{"compound": "parallel bilayer of CdI2-type ZnBr2 on GaSe with its upper layer shifted 7/12 of the cell's long diagonal from AbbA AbC stacking", "system": "sites lettered bottom to top, anions in capitals, strained to a common lattice, AbbA BcA at 1/3", "method": "r2SCAN+rVV10", "remark": "not checked against measurements", "energy relative to AbbA BcA stacking [meV per unit cell]": 8.18, "interlayer spacing between the facing atomic planes [Å]": 3.378, "electrostatic potential step (vacuum above minus below) [mV]": 77.4}